Simulation summary

A missing In atom adjacent to a missing P atom in zinc-blende indium(III) phosphide (charge -1, spin 1/2, about C3v symmetry, nucleus: P with 3 In at 2.51 to 2.53 Å, 4.83 Å from the atom with the most spin, mean of 3 alike) was studied in DD-PBE0 on HSE06 geometries (remark: this charge is never the stable one; the isotropic part lacks core polarization), where its ³¹P isotropic hyperfine interaction a_iso equals 1.99 MHz and its dipolar ³¹P hyperfine coupling T (A∥ = A_iso + 2T) equals 0.86 MHz.
N on C's site next to P on C's site in 4H-SiC in P63mc (4H polytype, charge +1, spin 1/2, on the hexagonal site of C and the hexagonal site of C, about C1 symmetry, nucleus: P with 4 Si at 2.15 to 2.20 Å, part of the defect, 2.2 Å from the atom with the most spin) was studied in HSE06 (remark: sensitive to the k-mesh; the isotropic part lacks core polarization), where its ³¹P isotropic hyperfine interaction a_iso equals 112 MHz and its dipolar ³¹P hyperfine coupling T (A∥ = A_iso + 2T) equals 3.34 MHz.
A missing P atom in zinc-blende gallium(III) phosphide in F-43m (charge -2, spin 1/2, about C2 symmetry, nucleus: P with 4 Ga at 2.35 to 2.56 Å, 2.56 Å from the atom with the most spin, mean of 2 alike) was studied in HSE06 (remark: this charge is never the stable one; the isotropic part lacks core polarization), where its ³¹P isotropic hyperfine interaction a_iso equals 255 MHz and its dipolar ³¹P hyperfine coupling T (A∥ = A_iso + 2T) equals 11.9 MHz.
A P atom occupying a Si lattice site adjacent to an interstitial H atom in quartz (silicon dioxide) in P3221 (charge +1, spin 1/2, about C1 symmetry, nucleus: P with 3 O at 1.51 to 1.55 Å, part of the defect and with the most spin) was studied in HSE06 (remark: this charge is never the stable one; the isotropic part lacks core polarization), where its ³¹P isotropic hyperfine interaction a_iso equals 2598 MHz and its dipolar ³¹P hyperfine coupling T (A∥ = A_iso + 2T) equals 187 MHz.
Within HSE06, an O atom occupying a N lattice site adjacent to a P atom occupying a Si lattice site in β-silicon nitride (charge -1, spin 1/2, on the N site with 3 Si at a mean 1.73 Å, about C1 symmetry, nucleus: P with 2 N at 1.74 to 1.76 Å, part of the defect and with the most spin) (remark: this charge is never the stable one; the isotropic part lacks core polarization) is found to have a ³¹P isotropic hyperfine interaction a_iso of 327 MHz and a dipolar ³¹P hyperfine coupling T (A∥ = A_iso + 2T) of 263 MHz.